Computed values

- (101)-oriented α-cristobalite SiO2 with a single-silanol surface concentration of 4.9 × 10¹⁴ cm⁻², C atom (in C12H15Hf; bonded to 3 H and C; one of 2 alike) of the adsorbed product of the step O-Hf(MeCp)2(OMe)* → O-HfH(MeCp)2* + H2C=O (earlier: Hf(MeCp)2Me(OMe) binds at O-H and loses Me as CH4), coverage 0.61 per nm²: r2SCAN on r2SCAN+rVV10 geometries (remark: the product may have lower forms) Bader charge of C (ground state) 0.02 e, Bader charge of C (with the core hole, counting its charge) -1.14 e, adsorbate's gain of Bader electrons with the core hole (which overstates the charge transfer) 0.07, range of the initial-state C 1s shifts over the like atoms (highest less lowest) 0.12 eV
- clean Ru(0001), C atom (in C3H9Si; bonded to 3 H and Si) of reacted SiMe3Cl (split into C3H9Si (on Ru) and Cl (on Ru)), coverage 0.99 per nm²: r2SCAN on r2SCAN+rVV10 geometries (remark: other products may be lower) Bader charge of C (ground state) -0.69 e, Bader charge of C (with the core hole, counting its charge) -1.38 e, adsorbate's gain of Bader electrons with the core hole (which overstates the charge transfer) 0.59